Computed values

compound & space group & case & method & remark & principal ²⁷Al hyperfine value (smallest in size) [MHz] & principal ²⁷Al hyperfine value (middle in size) [MHz] & principal ²⁷Al hyperfine value (largest in size) [MHz] \\
\hline
AlN & - & Sb incorporated on the N sublattice (Sb_N), charge +3, spin 3/2, about C3v symmetry, nucleus: Al with 4 N at 1.85 to 1.91 Å, 4.93 Å from the atom with the most spin, mean of 6 alike & HSE06 & the ground state is unsure; the isotropic part lacks core polarization & 1.30 & 1.34 & 3.39 \\
alpha-Al₂O₃ & R-3c & complex formed by the O self-interstitial and La incorporated on the Al sublattice (Oᵢ–La_Al), charge +2, spin 1, about C1 symmetry, nucleus: Al with 5 O at 1.78 to 2.02 Å, 2.26 Å from the atom with the most spin & HSE06 & the isotropic part lacks core polarization & -9.60 & -10.3 & -10.6 \\